Calculated properties

| formula | symmetry | system | theory | result |
|---|---|---|---|---|
| Mn2CoGe | F-43m | biaxially strained by -3% in the (001) plane, cell otherwise fixed | DFT-LDA | near-Fermi-level density of states (DOS, window half-width ≈ 0.2 eV) 0.855 states/eV per atom; ⟨vF⟩ 1.394 10⁵ m/s; degree of spin polarisation around EF 78.13 %; max. atomic spin moment ms 2.245 Bohr magnetons; E(ε) − E(0) 34.85 meV per atom; mean in-plane stress (negative in compression) -18.31 GPa |
| CaMg5As4 | P-3m1 | (10-10) plane strained biaxially by -4.5% | optB88-vdW | E(ε) − E(0) 30.24 meV per atom; mean in-plane stress (negative in compression) -5.120 GPa |